CdZn₅STe₅ (space group P3m1, trigonal) by HSE06@PBE => computed band gap 1.04 eV
ZrGe2SiO8 (space group C2) by DFT (PBE) (remark: doubtful) => hole mass (harmonic mean over directions) 4.667 m_e